Simulation summary

Al4PtIrY2 (Amm2) by r2SCAN → density of states at the Fermi level 0.54 per eV per atom
Mo4Gd4O11 (Pbam) by r²SCAN+U → energy separation to the next valence band of the same spin 0.01 eV